First-principles data

Q: What does LDA give for In8P7Sb (P-4m2)?
A: The volume per atom is 25.9 Å^3/atom.

Q: What does r²SCAN give for MgHg7S4Se4 (P3m1) (under biaxial strain of +1.2% in the (11-20) plane)?
A: The volume per atom is 27.7 Å^3/atom.

Task: estimate the GGA-PBEsol result for Ca2CoNi3 (C2/m) (+1.2% uniaxial strain along [010]).
Answer: volume per atom 14.7 Å^3/atom

Task: estimate the HSE result for LaTaN2O (Fmmm) (+0.5% biaxial strain in the (100) plane).
Answer: volume per atom 13.1 Å^3/atom